DFT results

At the ωB97M-V//r²SCAN+rVV10 level, the reaction N-H* + Hf(MeCp)2Me(OMe) → N-Hf(MeCp)2Me* + MeOH (Hf(MeCp)2Me(OMe) = methoxo(methyl)bis(methylcyclopentadienyl)hafnium) at a full inhibitor layer of acetylacetone (enol) (bound by Hacac + NH2* → C5H7O2* + NH3; 3.4 per nm²) on amorphous Si3N4, surface groups: 4.3 NH2/nm² + 4.3 NH/nm² (in-plane cell area 1.16 nm²) (remark: not checked against measurements; from a constrained structure, not a true saddle; its edge-sharing tetrahedra may be unusually reactive; one patch of a glass that a learned potential made; the slab has a lower form) shows a transition-state energy (relative to the separated reactants) of 7.63 eV, an activation barrier (from the adsorbed state) of 8.55 eV and a shift of the transition-state energy by the inhibitor (inhibited less uninhibited surface, each at its best site) of 7.81 eV.
At the optB88-vdW//r²SCAN+rVV10 level, the reaction [S]* + HfCl4 → Cl* + [S]HfCl3* at a full inhibitor layer of butanethiol (bound by BuSH → C4H9* + S* + ½ H2; 2.7 per nm²) on clean (110) facet of W (in-plane cell area 1.48 nm²) (remark: not checked against measurements; an unconfirmed saddle; the top may be a constrained point on the way into the layer) shows a transition-state energy (relative to the separated reactants) of -0.45 eV and an activation barrier (from the adsorbed state) of 0.27 eV.
At the optB88-vdW//r²SCAN+rVV10 level, the reaction MoCl5 → MoCl5* (between the inhibitors) at a full inhibitor layer of 1-octanethiol (bound by OctSH → C8H17S* + ½ H2; 5.9 per nm²), less one molecule per cell, on bare Mo(110) (1.54 nm² cell) (remark: not checked against measurements; the inhibitors move aside, over an unknown barrier; the reference layer relaxed to a lower form; the top may be a constrained point on the way into the layer) shows a transition-state energy (relative to the separated reactants) of -0.32 eV.
According to r²SCAN+rVV10, the reaction [C2H3O2]* + HfCl4 → Cl* + [C2H3O2]HfCl3* at a full inhibitor layer of acetic acid (bound by AcOH → C2H3O2* + ½ H2; 7.6 per nm²) on clean (0001) facet of Ru (in-plane cell area 1.57 nm²) (remark: not checked against measurements) has a transition-state energy (relative to the separated reactants) of 1.01 eV and an activation barrier (from the adsorbed state) of 1.38 eV.
According to HSE06-D3(BJ)//r²SCAN+rVV10, the reaction O-[C2H6ClSi]* + MoO2Cl2 → O-MoOCl2(O[C2H6ClSi])* at a full inhibitor layer of dichlorodimethylsilane (bound by SiMe2Cl2 + H* → SiC2H6Cl* + HCl; 2.8 per nm²), less one molecule per cell, on non-crystalline SiO2 with 4.1 surface OH groups per square nanometer (in-plane cell area 1.45 nm²) (remark: not checked against measurements; an unconfirmed saddle; one patch of a glass that a learned potential made; the slab has a lower form) has a transition-state energy (relative to the separated reactants) of 1.30 eV and an activation barrier (from the adsorbed state) of 2.11 eV.
According to PBE0-D3(BJ) on r²SCAN+rVV10 geometries, the reaction Si-O + H2O → Si-OH + H-O of one molecule with one Si-O bond in amorphous SiO2 network averaging 1/6 OH group per Si atom (model stoichiometry Si36O75H6) (one typical bond, r = 1.62 Å, θ(Si–O–Si) = 142°, nearest neighbors of attacked Si: 4 O, of leaving O: 2 Si) (remark: barely checked against measurements; the glass is a bond-switching model; probably about 0.2 eV too low, to judge by coupled cluster on molecules) has a transition-state energy (relative to the free gas and the empty glass) of 1.27 eV and an activation barrier (from the molecule's lowest state beside the bond) of 1.93 eV.
According to r²SCAN+rVV10, the reaction IiPr → C9H15N2* + H* (by C-H scission, on the surface's metal atoms; IiPr = 1,3-diisopropylimidazol-2-ylidene) on pristine TiN(100) (in-plane cell area 1.16 nm²) (remark: this method missed its lab check on barriers) has a transition-state energy (relative to the separated reactants) of -0.07 eV.
According to optB88-vdW//r²SCAN+rVV10, the reaction [C5H7O2]* + HfCp2Cl2 → Cl* + [C5H7O2]Hf(C5H5)2Cl* (HfCp2Cl2 = dichlorobis(cyclopentadienyl)hafnium) at a full inhibitor layer of acetylacetone (enol) (bound by Hacac + OH* → C5H7O2* + H2O; 3.3 per nm²) on non-crystalline HfO2 with 6.7 surface OH groups per square nanometer (in-plane cell area 1.19 nm²) (remark: not checked against measurements; from a constrained structure, not a true saddle; one patch of a glass that a learned potential made) has a transition-state energy (relative to the separated reactants) of 1.25 eV and an activation barrier (from the adsorbed state) of 2.19 eV.